DFT results

[B3LYP-D4/C-PCM] the first intermediate in the aqueous cleavage of the Si-N bond of SiH(OH)2-NHSiH3 (a cluster model of silicon nitride) by F⁻ with NH4⁺, 3 further explicit waters, etchant at 1 mol/L, its parts already together, associative path; at this point: adduct: internuclear distance of the scissile Si–N bond to the leaving group = 1.739 Å, new Si–F bond length = 1.783 Å, angle subtended at the central atom by the added group and the leaving group = 90 °
[HSE06] alpha-alumina (space group R-3c), Ta interstitial, charge -1, spin 1, about C1 symmetry, nucleus: O with 4 Al at 1.78 to 1.90 Å, part of the defect, 2.94 Å from the atom with the most spin (remark: this charge is never the stable one; the ground state is unsure): isotropic ¹⁷O HFCC = -11.2 MHz, electron–nuclear dipolar coupling constant T for ¹⁷O (A∥ = A_iso + 2T) = -2.76 MHz, e²qQ/h for ¹⁷O = -2.07 MHz, ηQ = 0.85, site spin magnetisation (Voronoi-cell integration) = 0.048 electrons, s contribution to the site's PAW-sphere spin magnetisation = 0.003 electrons
[optB86b-vdW on r2SCAN geometries] Ta2AlC (space group P6_3/mmc), Ir diffusion by exchange with a vacancy, occupying the Al lattice site, associated with a missing Al atom (remark: the same calculation in r2SCAN missed its lab check; diffusion in real samples may be far faster): Q with thermal equilibrium vacancies (relative to bulk Al) = 3.77 eV
[rev-vdW-DF2] Al/Ru-terminated RuAl(110) with adsorbed AlH2Cl: minimum adsorbate–surface Al–Ru distance = 2.44 Å, minimum Al(ads)-Al(surf) bond distance = 2.90 Å, minimum adsorbate–surface H–Ru distance = 1.66 Å, Al–Cl bond distance in the adsorbate = 2.10 Å, Al–H bond distance in the adsorbate = 2.00 Å
[RPBE] hexagonal boron nitride, defect pair of a N-on-B antisite and a substitutional C impurity at the B site, C1-symmetric configuration, charge 0, at the experimental lattice: shortest C–N bond length at the defect = 1.294 Å, mean separation of the defect's nitrogen atom from 2 neighbouring nitrogen atoms = 1.418 Å
[r²SCAN] rhodium aluminide (space group Pm-3m), substitutional Nb impurity at the Rh site: q_Bader(Nb) = -0.58 e, magnetic moment on the Nb atom = 1.12 μ_B, relaxation volume = 7.5 Å³, shortest niobium-aluminum distance = 2.64 Å, shortest niobium-rhodium distance = 3.01 Å
[r2SCAN on HSE06 geometries] monoclinic zirconia (space group P2_1/c), defect pair of an O self-interstitial and a substitutional Cl impurity at the O site, charge -2, spin 1/2, on the O site with 3 Zr at a mean 2.09 Å, about C1 symmetry, nucleus: Zr with 7 O at 2.05 to 2.28 Å, 5.63 Å from the atom with the most spin: site spin magnetisation (Voronoi-cell integration) = 0.006 electrons
[RPBE//r2SCAN+rVV10] initially bare Si(100), with buckled dimers (p(2×2)), after adsorbing 1.7 N per nm², reaction NH3(g) → N(surface) + 3/2 H2(g), 1.18 nm² cell (remark: r2SCAN+rVV10 missed its lab check on metals; a rebuilt layer, which a real surface needn't reach): coverage-averaged reaction energy, 0 → this coverage = 0.11 eV
[PBE0-D3(BJ)/SMD//B3LYP-D4] germanium–germanium bond cleavage of Ge(OGeH3)2(GeH3)–GeH3 by HF2⁻ in water, modelling germanium under its native oxide, with 3 extra water molecules treated explicitly, 1 mol L⁻¹ etchant, direct pathway involving no adduct (remark: this method missed its lab check; ωB97M-V's barriers for Ge and SiGe are far above those from measured etch rates): ΔG‡ at 25 °C (maximum rise in G from the reactants or any prior minimum) = 125.8 kJ/mol, log10 of the Eyring rate constant per bond (s⁻¹) at 25 °C and 1 M etchant = -9.3
[rev-vdW-DF2] AlH(CH3)2* → Al(CH3)2* + H* on Al/Sc-terminated Al3Sc(111) with 4.3 preadsorbed N(CH3)2 per nm², supercell area of 1.16 nm² (remark: this method missed its lab check on clean surfaces' barriers): activation energy (Ea) relative to the adsorbed reactant state = 0.20 eV, reverse Ea relative to isolated adsorbed products = 0.35 eV
[rev-vdW-DF2] SiHCl2 adsorbed on Ru/Si-terminated CsCl-type RuSi(110) precovered with 6.2 CO per nm², 0.97 nm² cell (remark: this method missed its lab check on clean surfaces): E_form (ref. HCl(g), SiH4(g), H2(g)) = -2.82 eV, adsorption energy penalty vs. the clean surface (positive = weaker binding) = 0.28 eV
[PBEsol] a 6-atom Re cluster on bare C54-TiSi2(001), lowest form found, unreacted with the surface (remark: the same calculation in r2SCAN+rVV10 missed its lab check; rests on an intact structure that is metastable against reacting with the surface; the thin slab distorts; the surface is metastable, as it has a lower form): formation energy per metal atom (reference: bulk metal) = 1.50 eV, energy released per atom on forming the adsorbed cluster from free gas-phase atoms (positive if exothermic) = 7.29 eV, E_frag (4 + 2 atoms, fragments adsorbed) = 0.48 eV, E_frag (3 + 3 atoms, fragments adsorbed) = 2.12 eV
[r2SCAN+rVV10] clean Cu(100), band of the antisymmetric N-C stretch of CH3 bonded to N (mixed with the rock of CH3 bonded to N; one mode per cell) at the reacting site after the step SiMe3(NMe2) → SiMe3* + NMe2*, 1.0 nm² surface cell (remark: the product may have lower forms): average bond length for the stretching mode = 1.463 Å, longitudinal interatomic force constant (Cartesian IFC) of the bond = 18.6 eV/Å², contribution of the assigned motion to the band = 64 %
[r²SCAN] amorphous In-Ga-O with In:Ga = 1:5, Ga atom (neighbours O at 1.90, 1.91, 1.97, 2.00 and 2.03 Å; H at 2.02 Å; nearest metal Ga at 2.81 Å; 1.86 Å from the defect) at an O vacancy holding one H (charge 0; as H on metal; the missing O was bonded to 3 Ga; nearest metals Ga at 1.9 Å, Ga at 1.9 Å, Ga at 2.5 Å, Ga at 3.3 Å and Ga at 3.5 Å) (remark: a learned potential made the glass; this form is never the stable one in HSE06): atomic s spin population ρs in the PAW sphere = 0.004 electrons, p-electron spin moment of the atom within its PAW sphere = 0.004 electrons, atomic d spin population ρd within the PAW radius = 0.002 electrons
[r²SCAN] amorphous multicomponent oxide with In, Ga and Zn cations in a mole ratio of 1:3:2, Zn atom (bonded to 5 O; to 4 O without the defect; 2.34 Å from the defect) at interstitial H (charge -1; as a hydroxyl; nearest metals Zn at 2.3 Å, Zn at 2.4 Å, Ga at 2.6 Å, In at 2.6 Å and In at 3.0 Å) (remark: such values missed their lab check; a learned potential made the glass; metals trap two of the electrons, and in HSE06 such forms are almost never as stable as charge +1): ⁶⁷Zn NQCC (C_Q) = -16.3 MHz, asymmetry parameter η of the electric field gradient tensor = 0.79
[r2SCAN + Landauer transport] hcp Ru (21-31) twin grain boundary with S solute atoms, interstitial, 3.21 solute atoms/nm² (remark: this method missed its lab check on pure metals' clean boundaries; may not be converged): solute-induced increase in specific grain boundary resistance = -0.005 fΩ m², RA = 0.763 fΩ m², average reflection probability R = 53.6 %, Landauer G/A = 0.7025 ×10¹⁵ S/m²